At the rVV10 level, TiPtSSe3 in Pm shows a minimum optical phonon frequency ω_min at the Γ point (imaginary modes negative) of 86.96 cm⁻¹. At the r2SCAN meta-GGA level, Mg2TaIn in P4/mmm (on the lattice of Mg2HfIn) shows an average nearest-neighbor distance ⟨dNN⟩ of 3.059 Å and an average of the 12 shortest interatomic distances from the Ta site of 3.098 Å.